Calculated properties

bare α-Al2O3(0001), F atom (bonded to Cl, and to Al of the surface) of intact adsorbed ClF3, coverage 0.73 per nm² by PBEsol ΔSCF on r2SCAN+rVV10 geometries (remark: not checked against measurements; at best metastable, as a reacted form is lower; less sure, as electrons probably drifted into a level that the hole pulls down) → shift in fluorine 1s binding energy from that of fluorine bonded to chlorine at a distance of 1.71 Å in ClF3 vapour -1.21 eV
monoclinic HfO2 (P21/c, No. 14), gold at the hafnium position, charge 0, spin 1/2, about C1 symmetry, nucleus: Hf with 7 O at 2.04 to 2.25 Å, 3.49 Å from the atom with the most spin by HSE06 hybrid DFT (remark: this charge is never the stable one; the isotropic part lacks core polarization) → ¹⁷⁷Hf A-tensor eigenvalue of smallest magnitude -4.74 MHz, ¹⁷⁷Hf A-tensor eigenvalue of intermediate magnitude -5.65 MHz, largest-magnitude principal value of the ¹⁷⁷Hf hyperfine tensor -5.91 MHz
ferroelectric Pca2_1 Hf0.5Zr0.5O2(001) film sandwiched between Mo(110) electrodes under short-circuit conditions, 8 cation planes thick, ordered alloy, bcc Mo strained to fit the film, abrupt single-domain model, polarization counted from cubic fluorite, polarized from bottom to top, with one O moved from the film's outermost layer into the electrode at the bottom interface, one per 79 Å², neutral cell, planes counted from the interface that the polarization points away from by r2SCAN+rVV10 (remark: not checked against measurements; the moved atom left the layer that it was put in) → change in band position relative to the Fermi level in cation plane 1 on introducing the defect 0.05 eV, change in band position relative to the Fermi level in cation plane 2 on introducing the defect -0.02 eV, change in band position relative to the Fermi level in cation plane 3 on introducing the defect -0.03 eV, change in band position relative to the Fermi level in cation plane 4 on introducing the defect -0.02 eV, change in band position relative to the Fermi level in cation plane 5 on introducing the defect -0.01 eV, change in band position relative to the Fermi level in cation plane 6 on introducing the defect 0.00 eV
low-density amorphous InGaZnO4 (5.53 g/cm³), O atom (neighbours Ga at 1.90 Å (which has 4 O), Zn at 2.09 Å (4 O), In at 2.14 Å (4 O), In at 2.58 Å (6 O); 4.12 Å from the defect) at an O vacancy holding one H (charge 0; as H on metal; the missing O was bonded to 1 In, 1 Ga and 1 Zn; nearest metals Zn at 1.8 Å, In at 2.4 Å, Ga at 2.8 Å, In at 3.2 Å and Zn at 3.4 Å) by LAK on r2SCAN geometries (remark: a learned potential made the glass; it may ionize in a larger cell; this form is never the stable one in HSE06) → s-projected atomic spin population (PAW sphere) 0.008 electrons, p-projected spin density integrated over the atomic PAW sphere 0.050 electrons
CHCHCHCHC(C)O* + O* → CCHCHCHC(C)O* + OH* step on the (211) surface of Ir by optB88-vdW//rev-vdW-DF2 (remark: not checked against measurements) → ΔE of reaction with adsorbates at infinite separation 0.15 eV
2×1 reconstruction of the Si0.5Ge0.5 (100) surface terminated with one hydrogen per dimerized atom, reaction Ge-H* + Ge2H6 → Ge-GeH3* + GeH4, 1.22 nm² cell by ωB97M-V//r2SCAN+rVV10 (remark: not checked against measurements; one random arrangement of the alloy) → reaction energy to the adsorbed products, relative to the separated reactants -0.54 eV, overall reaction energy, separated reactants to separated products -0.29 eV, energy required to desorb the gaseous product 0.25 eV
a-In–Ga–Zn–O with cation ratio In:Ga:Zn = 2:1:2, Zn atom (neighbours O at 1.90, 1.97, 2.03 and 2.07 Å; nearest metal In at 3.02 Å), defect-free, quenched sample 4 by r2SCAN ΔSCF (remark: not checked against measurements; a learned potential made the glass) → Zn 2p binding energy relative to the average for zinc in the defect-free film 0.03 eV
gaseous SiH2(PH3), name: dihydrido(phosphine)silicon by binary-encounter-Bethe (BEB) theory on Hartree-Fock orbitals with an ωB97M-V threshold (remark: not checked against measurements) → maximum total ionisation cross section by electron impact 9.66 Å², peak position of the electron-impact ionization cross section 55 eV